When alpha-AgGaO2 (R-3m) is calculated with MS2, the effective mass of electrons is 0.33 m0.
When TiCs2I3Cl3 (Fmm2) is calculated with HSE06 hybrid DFT, the cell volume per atom is 39.9 Å³ per atom.
When MgCu2Cl4 (I-42m) is calculated with HSE06 hybrid DFT, the crystal density is 2.966 g/cc, the average nearest-neighbor distance ⟨dNN⟩ is 2.352 Å, the a is 5.507 Å, the unit-cell edge length c is 10.82 Å and the mean distance between the magnesium site and the 4 closest atoms is 2.350 Å.
We ran GW (G0W0 from LDA) on CuAlF4 (P-43m) and found that its calculated minimum direct band gap is 4.210 eV.